{"compound": "Y5SiS4", "space_group": "I4/m", "method": "PET-OMAD-S (machine-learned potential)", "lowest optical phonon frequency at Γ (imaginary shown as negative) [cm⁻¹]": 105.3}
{"compound": "Pt", "space_group": "Fm-3m", "method": "WC", "average DOS within approximately ±0.2 eV of the Fermi level [states/eV per atom]": 1.833, "average electron speed at the Fermi level [10⁵ m/s]": 4.247}
{"compound": "Pt3MoSi2", "space_group": "P4/mmm, No. 123", "method": "HSE12", "average DOS within approximately ±0.2 eV of the Fermi level [states/eV per atom]": 0.419}
{"compound": "C2F6Hg2O6S2", "space_group": "P-1, No. 2", "system": "at 1.5 GPa", "method": "DD-r2SCANH", "calculated smallest direct gap [eV]": 6.787}
{"compound": "ordered Ta1.5Nb0.5Ru", "space_group": "Pm, No. 6", "method": "r2SCAN meta-GGA", "unit cell dimension a [Å]": 4.502, "b-axis lattice constant [Å]": 4.516, "cell parameter along the c axis [Å]": 5.362, "theoretical density [g/cm^3]": 14.06, "average nearest-neighbour interatomic distance [Å]": 2.743}
{"compound": "AlMg2NaSeS3", "space_group": "Cm, No. 8", "system": "(010)-plane biaxial strain: +2%, cell clamped out of plane", "method": "r2SCAN meta-GGA", "calculated band-gap energy [eV]": 3.5}
{"compound": "Pd5Ag2Te", "space_group": "I4mm", "system": "-1.2% uniaxial strain along [001]", "method": "HSE06 hybrid DFT", "average DOS within approximately ±0.2 eV of the Fermi level [states/eV per atom]": 0.255, "strain energy E_s [meV per atom]": 0.639, "applied uniaxial stress (σ > 0 for tension) [GPa]": -1.136}
{"compound": "ordered CuScSeTe0.5S0.5", "space_group": "P1, No. 1", "method": "DFT (PBEsol)", "mean atomic volume [Å³ per atom]": 20}
{"compound": "Pb4HgSSe4", "space_group": "I4/m, No. 87", "method": "PET-MAD-S 1.6 (machine-learned potential)", "heat of formation [eV atom⁻¹]": -0.6}
{"compound": "BiSF", "space_group": "P4/nmm, No. 129", "method": "HSE06 hybrid DFT", "mean atomic volume [Å³ per atom]": 18}
{"compound": "CdClI", "space_group": "C2/m", "method": "optB88-vdW", "mean atomic volume [Å³ per atom]": 30}
{"compound": "Ni7PdPt4", "space_group": "P-1, No. 2", "method": "r2SCAN meta-GGA", "average DOS within approximately ±0.4 eV of the Fermi level [states/eV per atom]": 1.097, "spin polarization near the Fermi level [%]": -67.18, "largest local spin magnetic moment μ_spin [μ_B]": 0.885}